Calculations on Cu2PdHf2(100) surface in P4/mbm, No. 127 (film thickness 10.2 Å) with HSE06 yield a density of states within about 0.2 eV of the Fermi level of 0.554 states/eV per atom. Calculations on the (110) surface of NbMnRuIr in F-43m (8.7 Å film) with r2SCAN yield a surface energy of 2.5 J/m². With r2SCANh, we obtain for v(Hg)^{×} in Hg2CdS3 in I-4m2, No. 119 (30-site supercell) (remark: doubtful: the moment doesn't fit the electron count, so bands are partly filled on this k-mesh) a calculated widest gap near the Fermi level of 0.870 eV, a calculated gap between filled and empty levels of 0.000 eV, a net spin moment of the cell of 0.750 μB and a largest spin moment on one atom of 0.055 μB. With r2SCAN, we obtain for Ga2CuSc2(100) surface in P4/mbm, No. 127 (film thickness 12.9 Å) a work function of 3.4 eV. Calculations on a neutral Sc-on-Zn antisite in Sc2HfZn6 in P6/mmm (27-atom cell, from the pure elements) with r2SCAN yield a formation energy of 1.3 eV. Calculations on Cd3O2S(010) surface in Cc, No. 9 (film thickness 5.7 Å) with HSEsol yield a calculated band gap of 2.5 eV. With PBEsol, we obtain for v(P)^{×} (site 6 of 7) in Al6BP7 in R3m, No. 160 (42-site supercell) (remark: doubtful: the moment doesn't fit the electron count, so bands are partly filled on this k-mesh) a net spin moment of the cell of 0.858 μB and a largest spin moment on one atom of 0.174 μB. Calculations on Ge(Si) (site 1 of 2) in PtMoHf2Si2 in Pmc2_1, No. 26 (1 out of 8) with r2SCAN+SOC yield a density of states within about 0.4 eV of the Fermi level of 0.562 states/eV per atom. Calculations on CaRbSb(100) surface in P4/nmm, No. 129 (film thickness 10.7 Å) with PBEsol yield a calculated band gap of 1.1 eV. With r2SCAN, we obtain for Mo6NbTi in Amm2, No. 38 a density of states within about 0.4 eV of the Fermi level of 0.616 states/eV per atom. Calculations on v(Pb)^{×} (next to 2 S and 2 Se) in Cd3PbS3Se in Cm, No. 8 (32-site supercell) with r2SCAN (remark: doubtful) yield a net spin moment of the cell of 0.223 μB and a largest spin moment on one atom of 0.042 μB. Calculations on Pt2Nb3Ti3 in R32, No. 155 with LDA yield a density of states within about 0.4 eV of the Fermi level of 0.797 states/eV per atom. Calculations on W substituting for Pu in PuIr2 in Fd-3m (1 in 8) with SevenNet-l3i5 (machine-learned potential) yield a substitution energy of 1.8 eV. With vdW-DF2, we obtain for Cl substituting for O (site 1 of 4) in LaCrO4 in P21/c (1 in 16) a net spin moment of the cell of 4.999 μB and a largest spin moment on one atom of 1.663 μB. Calculations on GaNiSc2 in P4/mmm, No. 123 with PET-OMat-S (machine-learned potential) yield a formation energy of -0.6 eV per atom. Calculations on Ga3NiRu2Zr3(10-10) surface in P-62m, No. 189 (film thickness 6.1 Å) with HSE06 (remark: doubtful: it includes the strain energy of another functional's geometry) yield a surface energy of 2.1 J/m².